Formula  Space group  Method  Remark  Formation energy [eV per atom]
Mo₂YLaN₆  Pm  revTPSS  doubtful: it includes the strain energy of another functional's geometry  -0.8